DFT results

According to r2SCAN, La$_2$AcTaO$_7$ (lanthanum actinium tantalum oxide) (Cmcm) has a ΔH$_f$ of -3.64 eV/atom.
At the r2SCAN level, PClF2 (P21/m) shows a computed bandgap energy of 5.26 eV.